First-principles data

Calculations on the reaction O-H* + SiH4 → O-SiH3* + H2 on methylated amorphous SiO2 (a model of SiOCH), with 2.8 Si-CH3 and 1.4 OH per nm² (1.45 nm² cell) with rev-vdW-DF2//r²SCAN+rVV10 (remark: r2SCAN+rVV10 missed its lab check on barriers; one patch of a glass that a learned potential made; the slab may have a lower form) yield an activation barrier (from the adsorbed state) of 1.65 eV and a transition-state energy (relative to the separated reactants) of 1.36 eV. Calculations on the formation of CH* and O* from HCO* on the Co/Si-terminated CoSi(100) slab at an initial coverage of 13.7 Si* per nm² (1.17 nm² cell) with rev-vdW-DF2 (remark: the barrier may be far too high, as the path may not begin at the reactant's lowest pose) yield a C-O distance in the transition state (breaking bond) of 1.79 Å, a magnitude of the transition state's imaginary frequency (rigid slab) of 332 cm-1, a net Bader charge on the adsorbate in the transition state of -2.41 e and a zero-point correction to the forward barrier of -0.07 eV. With DFT (r2SCAN), we obtain for platinum hopping between interstitial positions in β-gallia (path: the lowest for long-range travel along one line, charge 0) (remark: not checked against measurements) a migration barrier at a hydrostatic volume change of -1.5% of 0.896 eV, a migration barrier at a hydrostatic volume change of +1.5% of 0.815 eV, a migration barrier at -2% biaxial strain in the (001) plane of 0.910 eV, a migration barrier at +2% biaxial strain in the (001) plane of 0.764 eV, a migration barrier at -1% strain under uniaxial stress along [100] of 0.866 eV and a migration barrier at +1% strain under uniaxial stress along [100] of 0.843 eV. With RPBE//rev-vdW-DF2, we obtain for cyclo[CCHCHCHCHCH] adsorbed on Si-terminated tetragonal WSi2(112) (remark: the same calculation in rev-vdW-DF2 missed its lab check) a formation energy (against CH4(g) and H2(g)) of 6.82 eV. With DFT (r2SCAN), we obtain for an O atom (bonded to 1 In and 2 Ga; 2.76 Å from the defect) (the higher in coupling of 2 such) at an O vacancy holding two H (charge +2; as one H on metal and a hydroxyl; the missing O was bonded to 2 In, 1 Ga and 1 Zn; nearest metals Ga at 1.7 Å, Zn at 2.0 Å, In at 2.6 Å, In at 2.9 Å and Ga at 3.1 Å) in amorphous InGaZnO4 of low density (5.53 g/cm³) (remark: such values missed their lab check; a learned potential made the glass) a quadrupole coupling C_Q of ¹⁷O of 6.13 MHz and a field-gradient asymmetry η of 0.41. Calculations on a two-atom system of uncharged Cs and Os in free space (lowest electronic state found, the interaction energy over the bare nuclei's repulsion) with scalar-relativistic r²SCAN (remark: not checked against measurements; lacks spin-orbit coupling, which matters here) yield a screening function (1.2 Å apart) of 0.00270, a screening function (1.3 Å apart) of 0.00189, a screening function (1.4 Å apart) of 0.00131, a screening function (1.5 Å apart) of 0.000903, a screening function (1.6 Å apart) of 0.000606 and a screening function (1.8 Å apart) of 0.000244. Calculations on dissociative electron ionisation of an isolated SiBrI molecule into SiI⁺, atomic bromine and 2 outgoing electrons with B2GP-PLYP-D3(BJ)//ωB97X-D3(BJ) (remark: not checked against measurements) yield a thermochemical threshold energy at 0 K of 10.73 eV. Calculations on the surface reaction NO(ads) → N(ads) + O(ads) on Ru(10-11) with rev-vdW-DF2 (remark: not checked against measurements) yield a reaction energy (each species adsorbed separately) of -2.21 eV. Calculations on NF2 adsorbed on hydroxylated α-Al2O3(0001), with 15.3 bridging OH per nm² (coverage 0.73 per nm², intact) with r²SCAN+rVV10 yield a net Bader charge on the adsorbate of -0.03 e, a vacuum level shift on adsorption of 0.04 eV and a magnitude of the adsorbate's Hirshfeld spin moment of 0.97 μB. Calculations on unsupported single-layer h-BN containing one B monovacancy (V_B) with a single Br atom on it (where it lands) with r²SCAN+rVV10 yield a harmonic wavenumber of the guest with the sheet held still (highest mode) of 256 cm-1 and a harmonic wavenumber of the guest with the sheet held still (2nd highest mode) of 106 cm-1. With HSE06 on r²SCAN geometries (VASP), we obtain for substitutional Se on the Ge site at the (111) intrinsic stacking fault in Ge (germanium) (Fd-3m) (charge 0, relative to its site in the bulk) (remark: not checked against measurements; the reference site may not be converged) a site energy (0.4 Å from the fault's middle, in hexagonal stacking) of -0.306 eV and a site energy (2.9 Å from the fault's middle, in hexagonal stacking) of -0.056 eV. Calculations on a surface Co atom (bonded to 9 Co, and to P of the adsorbate; 0.1 Å above the adsorbate-free surface's top heavy atom) beside reacted PH3 (split into PH2 (on Co) and H (on Co)) on pristine Co(0001) (coverage 1.19 per nm²) with RPBE ΔSCF on r²SCAN+rVV10 geometries (remark: its lab check passed, but had no case like this; its calibration, in a metal, may not carry over; other products may be lower; about the mean of a spin-split line) yield a core-level Co 2p3/2 binding energy (from the Fermi level, calibrated to one measured line) of 778.24 eV. With PBEsol + transition-state theory with r²SCAN vibrations, we obtain for the silicon adatom on the silicon-terminated (110) face of B20-phase RhSi (ideal cut, lowest-energy termination) (remark: the same calculation in r2SCAN missed its lab check on pure metals' adatoms) a log10 of the defect's own diffusion coefficient in cm²/s at 300 °C (across [001]) of -9.5, a log10 of the surface mass-transport diffusivity δD in cm³/s at 100 °C (across [001], stoichiometric crystal) of -31.9, a log10 of the surface mass-transport diffusivity δD in cm³/s at 300 °C (across [001], stoichiometric crystal) of -24.0 and a log10 of the surface mass-transport diffusivity δD in cm³/s at 400 °C (across [001], stoichiometric crystal) of -21.7. With RPBE//rev-vdW-DF2, we obtain for the reaction Ir(CH2CHCH2)(CO)* → Ir(CH2CHCH2)* + CO* on Si-terminated IrSi(011) (axes b < a < c) (remark: this method puts whole depositions too far uphill) a reaction energy (each species adsorbed separately) of 0.15 eV. With HISS, we obtain for a substitutional fluorine impurity (F_O) in amorphous In-Ga-Zn-O of composition In:Ga:Zn = 1:3:2 (at an O site originally bonded to Ga at 1.79 Å, Zn at 1.94 Å, Zn at 2.10 Å, In at 2.41 Å, Fermi level at the conduction band minimum, against ½F2 and ½O2) (remark: a learned potential made the glass; not checked against measurements; one site in one model) a formation energy (charge +1) of -0.23 eV. Calculations on phosphorus replacing indium (P_{In}) in cubic indium sesquioxide (charge +2, C2 symmetry, local vibrational mode: the 4th highest of 4, mostly of atoms other than the defect's P) with DFT (r2SCAN) (remark: its lab check passed, but had no case like this) yield a harmonic wavenumber of 864 cm-1. Calculations on a free-standing 1.73 nm thick (111) film of NiAl (Pm-3m) (21 atomic layers, both faces Al-terminated, 300 K, current along [10-1]) with RPBE on rescaled r²SCAN geometries (remark: not checked against measurements) yield a ballistic conductance per width (Fermi level shifted by -0.2 eV) of 16.4 G₀/nm, a ballistic conductance per width (Fermi level shifted by -0.1 eV) of 15.6 G₀/nm, a ballistic conductance per width (Fermi level shifted by +0.1 eV) of 17.0 G₀/nm and a ballistic conductance per width (Fermi level shifted by +0.2 eV) of 14.4 G₀/nm. Calculations on Hf₀.₅Zr₀.₅O₂ in the polar orthorhombic Pca2_1 phase ((101) film at -3% biaxial strain, one quasi-random Hf16Zr16O64 cell) with r²SCAN+rVV10 yield a mean Born effective charge of Hf of 5.25 e, a mean Born effective charge of Zr of 5.33 e and a mean Born effective charge of O of -2.64 e. Calculations on gaseous Ru(OAc)3⁺ (triplet, cation of: tris(acetato)ruthenium) with r²SCAN-D4//ωB97X-D3(BJ) (remark: the singlet is spin-contaminated, so the true gap is probably about twice this) yield an electronic energy of the singlet relative to the triplet of 0.35 eV. Calculations on the reaction [C5H7O2]* + HfCl4 → Cl* + [C5H7O2]HfCl3* at a full inhibitor layer of acetylacetone (enol) (bound by Hacac + OH* → C5H7O2* + H2O; 2.8 per nm²) on native cobalt oxide, modelled as wurtzite CoO(0001) with 5.7 bridging OH/nm² (1.40 nm² cell, gas at 10 Pa) with transition-state theory on HSE06-D3(BJ)//r²SCAN+rVV10 (remark: not checked against measurements; from a constrained structure, not a true saddle; other bonds change too; with estimated vibrations) yield a log10 of the net rate per site in s⁻¹, ignoring competing reactions (150 °C) of 4.1, a log10 of the net rate per site in s⁻¹, ignoring competing reactions (250 °C) of 4.1 and a log10 of the net rate per site in s⁻¹, ignoring competing reactions (350 °C) of 3.9. With DD-RSH-CAM, we obtain for iridium replacing silicon (Ir_{Si}) in α-silicon nitride (on the 6c site with 4 N neighbours at a mean 1.74 Å) a distance from the Ir atom to its nearest neighbour, N (charge -4) of 2.02 Å, a displacement of the Ir atom from the lattice site (charge -4) of 0.71 Å, a distance from the Ir atom to its nearest neighbour, N (charge -5) of 2.00 Å and a displacement of the Ir atom from the lattice site (charge -5) of 0.89 Å. Calculations on Co substituting for Rh at the Σ5 (310)[001] symmetric tilt grain boundary in RhAl with the CsCl structure (substituting on the most compressed Rh site, one solute atom per 0.84 nm²) with DFT (r2SCAN) (remark: not checked against measurements) yield a segregation energy from a substitutional site in bulk RhAl (negative if bound) of 0.03 eV. With ωB97M-V/SMD//B3LYP-D4 with 12 explicit outer waters, we obtain for the aqueous-phase deprotonation step [Pb(OH)₂(H₂O)₂] → [Pb(OH)₃]⁻ + H₂O + H⁺ (remark: this method missed its lab check; the method's mean absolute error on like measurements is 1.6 log units) a pKa at 25 °C of 11.9 and a standard Gibbs energy of reaction at 25 °C of 68.1 kJ/mol. With r²SCAN+rVV10, we obtain for the reaction Mo(MeCp)(CO)2(NO) → O* + C8H7MoNO2* (Mo(MeCp)(CO)2(NO) = dicarbonyl(methylcyclopentadienyl)(nitrosyl)molybdenum) at a full inhibitor layer of (dimethylamino)trimethylsilane (bound by SiMe3(NMe2) → SiC5H14N* + ½ H2; 2.0 per nm²) on bare Mo(110) surface (1.54 nm² cell) (remark: the inhibitors move aside, over an unknown barrier) a Bader charge of the reacting N atom at the transition state of -1.07 e and a Bader charge of the reacting O atom at the transition state of -0.76 e.